Simulation summary

A top Hf atom (originally bonded to 6 F) carrying 1 dmae (the surface has 1 F fewer; dmae = 2-dimethylaminoethoxide) on (100) HfF4 surface (1.52 nm² slab cell) was studied in r2SCAN+rVV10, where its Bader charge on Hf equals 2.82 e, its total Bader charge on the ligands equals -0.42 e, its displacement of the Hf atom toward the vacuum equals 0.07 Å, its shortest surface bond of the Hf atom equals 2.06 Å and its Nb(Hf–surface), remaining equals 5.
Within r2SCAN on HSE06 geometries, lanthanum on the hafnium site neighboring gallium on the hafnium site in hafnium zirconate (Pc) (polar orthorhombic phase, Hf and Zr in alternate (001) planes, charge -1, spin 1/2, about C1 symmetry, nucleus: O with 1 Ga at 1.93 Å, 1 O at 2.09 Å, 1 Zr at 2.13 Å and 1 La at 2.44 Å, 2.09 Å from the atom with the most spin) (remark: this charge is never the stable one; in a test radical the isotropic part was over 25% off the all-electron value) is found to have a ¹⁷O hyperfine coupling (Axx + Ayy + Azz)/3 of -91.2 MHz and an axial component of the ¹⁷O hyperfine tensor, (A∥ − A_iso)/2 of -69.3 MHz.
Within DFT-LDA, tetragonal (P42/nmc) Hf0.5Zr0.5O2:Ba with Ba at a cation-site fraction of 3.12% and compensating V_O at an O-site fraction of 1.56% (polar-phase (001) in-plane lattice, ε∥ = -1%, this phase in its lowest-energy epitaxial orientation, single quasirandom Zr16Hf15BaO63 supercell) (remark: the same calculation in r2SCAN+rVV10 missed its lab check; the tetragonal cell is distorted, and is tetragonal only on average) is found to have a relative energy with respect to the ferroelectric Pca2_1 film of 38.0 meV per formula unit.
The etch step (*O)SiF3 + *Si-F → *O-*Si + SiF4(g) (SiF4 leaving, with a neighbour's F; once the site has reacted with 2 HF) on amorphous SiO2 slab carrying 4.1 F atoms per nm² of surface (scission of the 1.60 Å bond at the Si with starting bonds Si-F 1.56, 1.57, 1.57 Å and Si-O 1.60 Å, in-plane cell area 1.45 nm²) was studied in transition-state theory on HSE06-D3(BJ)//r2SCAN+rVV10 with a ωB97M-V cluster correction (remark: r2SCAN+rVV10 missed its lab check on barriers; one patch of a glass that a learned potential made; one site of one small amorphous model; the surface is metastable, as it has a lower form), where its log₁₀ k at 25 °C (barrier crossing, k in s⁻¹) equals -46.0, its log₁₀ k at 250 °C (barrier crossing, k in s⁻¹) equals -21.4 and its log₁₀ k at 600 °C (barrier crossing, k in s⁻¹) equals -8.4.
Within optB88-vdW//rev-vdW-DF2, Ru/Si-terminated CsCl-type RuSi(110) precovered with 10.3 F per nm², with HF adsorbed (slab cell with a surface area of 0.97 nm²) (remark: the same calculation in rev-vdW-DF2 missed its lab check on clean surfaces; the surface itself rearranges; the layer rearranges into a lower form than its reference; the layer has a lower arrangement that the search missed; the search may have missed a lower arrangement of the layer; may include a further rebuilding of the surface; the layer is metastable) is found to have an adsorption energy (negative values indicate binding) of -0.59 eV.
A surface Ga atom (bonded to 3 N, and to Cl of the adsorbate; 0.2 Å below the adsorbate-free surface's top heavy atom; one of 2 alike) beside reacted SiCl4 (split into Cl3Si (on Ga and N) and Cl (on Ga)) on pristine GaN(10-10) (adsorbate coverage of 1.01 per nm²) was studied in PBEsol ΔSCF on r2SCAN+rVV10 geometries (remark: its lab check passed, but had no case like this; its calibration, in a metal, may not carry over; other products may be lower), where its Ga 2p3/2 core-level binding energy (CLBE, from the surface's pre-adsorption vacuum level, aligned to one measured peak) equals 1121.89 eV.
The reaction CH3* + H* → CH4(g) (recombinative desorption) at two top atoms that face each other across a trough (Ga-CH3 and Sb-H) on otherwise uncovered (110) surface of GaSb (in-plane supercell area 1.58 nm²) was studied in transition-state theory on HSE06-D3(BJ)//r2SCAN+rVV10 (remark: r2SCAN+rVV10 missed its lab check on barriers), where its log10 k (k in s⁻¹) at 400 °C equals 4.2, its log10 k (k in s⁻¹) at 550 °C equals 5.7 and its log10 k (k in s⁻¹) at 700 °C equals 6.7.
The band of the W-O stretch of O bonded to three Hf and W (mixed with the symmetric Hf-O stretch of O bonded to three Hf and W; one mode per cell) at the reacting site after the step O-H* + WF6 → O-WF5* + HF on hydroxylated m-HfO2(-111) with 2.3 terminal and 2.3 bridging OH groups per nm² (1.3 nm² per periodic cell) was studied in rev-vdW-DF2 (remark: other bonds also changed, which the equation doesn't show; the product may have lower forms), where its ⟨d⟩ of the stretching bonds equals 2.007 Å.
Within PBEsol on r2SCAN geometries, germanium on the oxygen site in iridium(IV) oxide (P4_2/mnm) (element-rich limits at μi = μi(pure element) or where a vacancy formation energy reaches zero, other compounds neglected) (remark: not checked against measurements) is found to have a Ge impurity formation energy in the Ir-rich limit, referenced to bulk Ge of 4.01 eV and a Ge impurity formation energy in the O-rich limit, referenced to bulk Ge of 5.33 eV.
Pt on Si's site next to interstitial Li in diamond cubic Si (Fd-3m) (in its lowest form at each charge) was studied in HSE06 hybrid DFT (remark: the spin is unsure), where its thermodynamic transition level ε(+1/0) relative to the valence band maximum at a hydrostatic volumetric strain of -1.5% equals 0.519 eV, its thermodynamic transition level ε(+1/0) relative to the valence band maximum at a hydrostatic volumetric strain of +1.5% equals 0.510 eV, its (+1/0) transition level above the valence band maximum under -2% biaxial (001) in-plane strain, for the lowest-energy orientation equals 0.515 eV, its (+1/0) transition level above the valence band maximum under +2% biaxial (001) in-plane strain, for the lowest-energy orientation equals 0.281 eV, its ε(+1/0) − E_VBM for the lowest-energy orientation under [110] uniaxial stress at -1% strain equals 0.430 eV and its ε(+1/0) − E_VBM for the lowest-energy orientation under [110] uniaxial stress at +1% strain equals 0.499 eV.
the Mo/O/Mo sandwich with bcc (001) leads and an O coverage of 45.3 atoms/nm² (sequence from the lowest layer up, close-packed atomic rows parallel to each other) was studied in r2SCAN meta-GGA (remark: this method missed its lab check; an idealized interface; a lower electronic state may exist; a lower structure may exist), where its W_sep at the weakest cut equals 1.62 J/m2.
Ga adatom on a free-standing 1H-MoS2 monolayer with a nearest-neighbour S divacancy in the top layer (as adsorbed, incident from above) was studied in r2SCAN+rVV10, where its shortest gallium–sulfur distance equals 2.91 Å.
thermal atomic layer deposition of HfSi on Si-terminated HfSi(210) (cell setting b < c < a) using Hf(N(CH3)2)4 followed by SiH2Cl2 (doses: 10 Pa for 2 s then 100 Pa for 10 s, with 5 s purges) was studied in a mean-field microkinetic model on optB88-vdW//rev-vdW-DF2 (worse than guessing on published processes) (remark: this model missed its lab check; growth from the precursor alone may be false; the model has no sink for the precursor's carbon, so any that stays limits growth; saturation is unsure, as dense layers rebuild the surface; no growth of HfSi, with solid C favoured; that may be false, as this functional puts deposition too far uphill; not yet steady), where its net Hf gain per ALD cycle at a substrate temperature of 300 °C equals 0.013 atoms/nm² and its net Si gain per ALD cycle at a substrate temperature of 300 °C equals 0.027 atoms/nm².
Within optB88-vdW//rev-vdW-DF2, MoO2Br2 adsorbed on Si-terminated tetragonal MoSi2(112) precovered with 4.0 N(CH3)2 per nm² (slab cell with a surface area of 1.24 nm²) (remark: the same calculation in rev-vdW-DF2 missed its lab check on clean surfaces; the surface itself rearranges) is found to have an adsorption energy (negative values indicate binding) of -2.71 eV.
Within HSE06 hybrid DFT, interstitial O near the interface of monoclinic HfO2(001) on amorphous SiO2 (0.3 Å into the monoclinic HfO2 from interface 2, bonded to 2 Si at charge +2, bonded to 2 Si at charge -2) (remark: one site in one model; the defect moves or rebonds away from this site) is found to have a net spin polarization N↑ − N↓ in charge state +2 of 0.00 μ_B, a nearest-neighbour distance of the O atom (O–Si), q = +2 of 1.593 Å and an IAO atomic charge of O for the defect in charge state +2 of -0.93 e.
gaseous SnMe3(NiPr2) (name: (diisopropylamido)trimethyltin) was studied in ωB97M-V//ωB97X-D3(BJ) (remark: not checked against measurements; the ion is at best metastable), where its AEA equals -0.56 eV and its vertical detachment energy (VDE) of the anion equals 0.99 eV.
Within RPBE, CdSe (P63mc) (wurtzite structure, in tension along [2-1-10], other stresses relaxed) (remark: not checked against measurements) is found to have a critical engineering strain εc at peak tensile stress of 25 %.
Within r2SCAN meta-GGA, cobalt monoaluminide (Pm-3m) ([111] tensile test at a constant confining pressure of 8 GPa, other stresses relaxed, stress and strain measured from the hydrostatically compressed state) (remark: run without spin, though a magnetic state lies lower at the highest stress) is found to have a transverse strain perpendicular to the loading direction and to [1-10] at 15% tensile strain of -2.8 %, a transverse strain perpendicular to the loading direction and to [1-10] at 17.5% tensile strain of -3.3 %, a transverse strain perpendicular to the loading direction and to [1-10] at 20% tensile strain of -3.8 %, a transverse strain perpendicular to the loading direction and to [1-10] at 22.5% tensile strain of -4.3 %, a transverse strain perpendicular to the loading direction and to [1-10] at 25% tensile strain of -4.7 % and a transverse strain perpendicular to the loading direction and to [1-10] at 27.5% tensile strain of -5.2 %.
Within r2SCAN meta-GGA, an O atom (bonded to 1 In, 1 Ga and 2 Zn; 2.60 Å from the defect) at an O vacancy holding one H (charge -1; as H on metal; the missing O was bonded to 2 In and 1 Ga; nearest metals In at 2.0 Å, In at 2.1 Å, Ga at 2.1 Å, Zn at 2.7 Å and Zn at 3.2 Å) in amorphous oxide with a metal composition of In:Ga:Zn = 2:1:1 (remark: such values missed their lab check; a learned potential made the glass; it may ionize in a larger cell; metals trap two of the electrons, and in HSE06 such forms are almost never as stable as charge +1) is found to have an oxygen-17 quadrupolar coupling C_Q of -3.38 MHz and an asymmetry parameter η of the electric field gradient tensor of 0.88.
Within r2SCAN ΔSCF on r2SCAN+rVV10 geometries, a surface O atom (bonded to Zn, and to Si of the adsorbate; accepting an H bond from O; 0.6 Å above the adsorbate-free surface's top heavy atom) beside reacted SiH3(NiPr2) (split into C6H16NSi (on O) and H (on Zn)) on (0001) face of wurtzite-structure ZnO after hydroxylation, carrying 5.6 OH bridges per nm² (adsorbate coverage of 0.92 per nm²) (remark: its lab check passed, but had no case like this; the slab has an unscreened polarization field; the slab's own field lowers the top's lines by roughly 0.2 eV against the substrate's; other products may be lower) is found to have an O 1s core-level binding energy (CLBE, from the surface's pre-adsorption vacuum level, aligned to one measured peak) of 533.81 eV, an O 1s core-level shift with respect to the substrate line of 0.54 eV and an O 1s XPS shift due to initial-state effects, measured from the substrate's own peak of -0.28 eV.
An N atom (bonded to 2 C and Hf; one of 2 alike) of intact adsorbed HfCp(NMe2)3 on (2×2)-O_hcp/Ru(0001) at θ_O = 0.25 (adsorbate coverage of 0.99 per nm²) was studied in PBEsol ΔSCF on r2SCAN+rVV10 geometries (remark: not checked against measurements; the hole is probably overscreened in this small cell), where its core-level N 1s binding-energy shift (relative to N bonded to 2 C and Hf in gaseous HfCp(NMe2)3, a mean over 3 such atoms, after adding the adsorbate-free surface's work function) equals 0.10 eV.
Within HISS, a Si dangling bond (backed by two O and one Si) with added OH near the interface of SiO2 on Si(111) (depth in a-SiO2 = 1.4 Å, relative to interface 1) (remark: one site in one model; shallow levels aren't counted; a lower structure may be missing) is found to have a charge state of lowest formation energy over the whole Si band gap of 0.00 e.
An O atom (bonded to 2 Ga and 1 Zn; 3.98 Å from the defect) at an O vacancy (charge +2; the missing O was bonded to 1 In and 2 Ga; nearest metals Ga at 2.0 Å, In at 2.6 Å, Zn at 2.8 Å, Ga at 2.8 Å and Ga at 3.2 Å) in amorphous InGaZnO4 of low density (5.24 g/cm³) was studied in LAK on r2SCAN geometries (remark: such values missed their lab check; a learned potential made the glass; includes a lasting rearrangement of the glass; the sign means little, as η is near 1), where its oxygen-17 quadrupolar coupling C_Q equals 4.78 MHz.
Silicon on the yttrium site in cubic yttrium(III) oxide (0 charge state, spin-1/2, at the Y site with 6 O neighbors at an average distance of 2.28 Å, near-C1 symmetry) was studied in HSE06 hybrid DFT (remark: this charge is never the stable one), where its net unpaired spin on all oxygen atoms combined equals 0.38 electrons, its net unpaired spin on all silicon atoms combined equals 0.01 electrons and its net unpaired spin on all yttrium atoms combined equals 0.62 electrons.
Within LAK on r2SCAN geometries, a Ga atom (bonded to 5 O; 3.61 Å from the defect) at an O vacancy (charge +2; the missing O was bonded to 3 In; nearest metals In at 2.4 Å, In at 2.6 Å, In at 2.8 Å, In at 2.8 Å and Ga at 2.9 Å) in amorphous InGaO_x (In/Ga = 3/1) (remark: such values missed their lab check; a learned potential made the glass; the sign means little, as η is near 1) is found to have a ⁷¹Ga quadrupolar coupling constant C_Q of -20.9 MHz.
gaseous TiCl(NMe2)2 (name: chlorobis(dimethylamido)titanium) was studied in G0W0@ωB97X-D3(BJ)//ωB97X-D3(BJ) (remark: not checked against measurements), where its ionization energy of occupied level 7, counted from the highest, degenerate levels grouped equals 12.0 eV, its ionization energy of occupied level 8, counted from the highest, degenerate levels grouped equals 12.0 eV, its ionization energy of occupied level 9, counted from the highest, degenerate levels grouped equals 13.1 eV, its ionization energy of occupied level 10, counted from the highest, degenerate levels grouped equals 13.4 eV, its ionization energy of occupied level 11, counted from the highest, degenerate levels grouped equals 14.0 eV and its ionization energy of occupied level 12, counted from the highest, degenerate levels grouped equals 15.3 eV.
Nitrogen on the oxygen site in anatase titanium(IV) oxide (net magnetization 0 μB (q = +7), 1 μB (q = +6)) was studied in r2SCAN meta-GGA (remark: it has rearranged away from the named sites; the same atoms are lower as another defect; one charge is never the lowest (negative U); an unsure charge correction), where its ΔQ (+7/+6) equals 2.50 amu^½ Å and its largest atomic displacement between the +7 and +6 charge states equals 0.23 Å.
Interstitial B in monoclinic ZrO2 (P21/c) was studied in r2SCAN meta-GGA, where its nearest-neighbor B-O distance (charge state -3) equals 1.53 Å.
A Ga atom (bonded to 4 O; 3.98 Å from the defect) at interstitial H (charge +1; as a hydroxyl; nearest metals Ga at 2.4 Å, Zn at 2.5 Å, Ga at 2.5 Å, Ga at 2.6 Å and Zn at 3.3 Å) in amorphous GaZnO_x (Ga/Zn = 2/1) was studied in r2SCAN meta-GGA (remark: not checked against measurements; a learned potential made the glass; without the cell's charged background, about 0.2 eV higher per unit of positive charge; with the core hole its sign may differ), where its initial-state Ga 1s core-level binding energy shift relative to the Ga average in the defect-free film equals 0.09 eV and its initial-state Ga 1s core-level binding energy shift relative to the same atom in the defect-free structure equals 0.08 eV.
An ordered monolayer of the amine C10H6F17N (R-NH2 → RNH2*, R = 1H,1H,2H,2H-perfluorodecyl) on bare Ga2O3(010) in its β phase (coverage 2.91 molecules nm⁻², 2 per surface cell) was studied in rev-vdW-DF2 (remark: this kind of calculation missed its lab check; such tilts were far too large), where its mean chain tilt from the substrate normal equals 40.5 degrees.
Mn migration by the interstitial mechanism in Ti2CN (I41/amd) (an ordered alloy) was studied in PBEsol on r2SCAN geometries (remark: not checked against measurements), where its migration barrier Em (∥ [100]) equals 0.28 eV, its migration barrier in all three dimensions equals 0.95 eV and its formation energy of the highest transition state for Mn migration, referenced to bulk Mn equals 6.58 eV.
A Zn atom (bonded to 4 O; 3.13 Å from the defect) at an O vacancy holding one H (charge +1; as H on metal; the missing O was bonded to 3 In and 1 Zn; nearest metals In at 2.0 Å, Zn at 2.2 Å, In at 2.2 Å, In at 2.7 Å and Zn at 3.3 Å) in amorphous InZnO_x (In/Zn = 2/1) was studied in r2SCAN meta-GGA (remark: not checked against measurements; a learned potential made the glass; without the cell's charged background, about 0.2 eV higher per unit of positive charge; with the core hole its sign may differ), where its initial-state Zn 1s core-level binding energy shift relative to the Zn average in the defect-free film equals -0.23 eV and its initial-state Zn 1s core-level binding energy shift relative to the same atom in the defect-free structure equals 0.00 eV.